DFT results

sX-LDA run on Cd2MgSe2Te (space group Cm, monoclinic) finished: theoretical band gap = 1.53 eV
r²SCANh run on PbZr2HfO8 (space group I-42m, tetragonal), under 7.5 GPa pressure finished: theoretical band gap = 3.52 eV
HSE06 run on BiZn2Ca2Sr2As3 (space group Cm, monoclinic) finished: theoretical band gap = 0.97 eV
PBEsol run on Hg3PbS2Te2 (space group R3m, rhombohedral) finished: theoretical band gap = 0.00 eV
HSE12+SOC run on WTi3C4 (space group R-3m, rhombohedral) finished: theoretical band gap = 0.00 eV
HSE06 run on ordered AlP0.5As0.5 (space group R-3m, rhombohedral), (0001) in-plane biaxial strain of +2.4%, no out-of-plane cell relaxation finished: theoretical band gap = 0.00 eV
HSE06 run on PbK2GeBr6 (space group R3, rhombohedral), under 3 GPa pressure finished: theoretical band gap = 2.43 eV
B1WC run on HgCd2S2Te (space group Imm2, orthorhombic), under biaxial strain of +3% in the (010) plane finished: theoretical band gap = 0.88 eV
PBEsol+U run on Cd3Mn2SeTe4 (space group I-4m2), on the lattice of Cd3Zn2SeTe4 finished: theoretical band gap = 0.69 eV
HSE06 run on SnCrO2 (space group P6_3/mmc, hexagonal), (11-20) in-plane biaxial strain of +1.5%, no out-of-plane cell relaxation finished: theoretical band gap = 0.00 eV
HSE06 run on W2ZrTiN4 (space group Amm2, orthorhombic) finished: theoretical band gap = 0.00 eV
HSE06 run on ordered In0.75Ga0.25Sb (space group P-4m2, tetragonal) finished: theoretical band gap = 0.27 eV